{"formula": "B2 CoBe", "xc": "r²SCAN", "computed energy gap [eV]": 0.00}
{"formula": "tetragonal TbAgOS", "sg": "P4/nmm", "xc": "r²SCAN", "remark": "4f levels left out", "computed energy gap [eV]": 1.60}